Within DFT-HSE06, neutral Al on the Ni site (site 1 of 2) in AgAl₆CuNi₂ (P3m1) (simulation box of 40 atoms) is found to have a density of states within about 0.4 eV of the Fermi level of 0.202 states/eV per atom. A neutral N interstitial in Ba₂Bi₅Ga (I4mm) (32-atom simulation cell, with respect to the elemental phases) was studied in DFT (LDA) (remark: doubtful: it includes the strain energy of another functional's geometry), where its defect formation energy equals 0.47 eV. Within r²SCAN+D4, neutral S on the Se site (next to 3 Hg and 1 Zn) in ordered Hg₀.₅Zn₀.₅S₀.₅Se₀.₅ (Pm) (32-atom simulation cell, with respect to the elemental phases) is found to have a defect formation energy of -0.25 eV. Ag₂Cu₃ (100) (P4/mmm) (slab thickness = 9.8 Å) was studied in r²SCAN+SOC, where its density of states within about 0.2 eV of the Fermi level equals 0.311 states/eV per atom. Within MS1, PPt₃Y (I4mm) is found to have a theoretical band gap of 0.00 eV. Within MACE-MPA-0 (machine-learned potential), AuCa₄Zn (P4/mmm) is found to have a shear modulus (Hill average) of 16.17 GPa, a Young's modulus (Hill average) of 40.25 GPa, an elastic constant C11 of 54.85 GPa, an elastic constant C12 of 14.40 GPa, an elastic constant C13 of 15.51 GPa and an elastic constant C33 of 38.75 GPa. Rh₆S₅SbSn₆ (P1) (close dopant pair) was studied in DFT (LDA) (remark: doubtful: it includes the strain energy of another functional's geometry), where its interaction energy of the pair (negative for attraction) equals -0.265 eV. Within DFT-PBEsol, Al₃Ni₅ (100) (Pbam) (slab thickness = 4.9 Å) is found to have a density of states within about 0.2 eV of the Fermi level of 0.798 states/eV per atom. A neutral N interstitial in CaLa2Zn (P4/mmm) (32-atom cell) was studied in DFT-r2SCAN, where its density of states within about 0.4 eV of the Fermi level equals 1.014 states/eV per atom. Within DFT-HSE06, a neutral Cl vacancy in ClF₄K₅ (R3̄m) (simulation box of 40 atoms) is found to have a theoretical widest gap near the Fermi level of 4.709 eV, a theoretical gap between filled and empty levels of 0.520 eV, a net spin moment of the cell of 1 μB and a largest spin moment on one atom of 0.013 μB. Within HSE12s, Ga4Al2PSb2As3 (P1) is found to have a theoretical band gap of 1.30 eV. Within AK13, a Zn substitutional on Al (site 1 of 2) in dialuminium titanium pentaoxide (Cmc2₁) (1 out of 12) is found to have a net spin moment of the cell of 1 μB and a largest spin moment on one atom of 0.214 μB. A neutral Sc vacancy (site 2 of 3) in Sc6InAlN8 (P-42m) (32-atom cell) was studied in DFT-r2SCAN, where its largest spin moment on one atom equals 0.159 μB. Within PET-OMat-S (machine-learned potential), a S substitutional on Br (2-fold site) in Br₆NaRb₂Sc (I4/m) (1 out of 30) is found to have a substitution energy of 2.07 eV. Within MACE-MPA-0 (machine-learned potential), Ti2Ni2Sn (P42/mnm) is found to have a bulk modulus of 138 GPa. Within MVS, ordered Hf₀.₆Ti₀.₄C (Immm) is found to have a density of states within about 0.4 eV of the Fermi level of 0.125 states/eV per atom.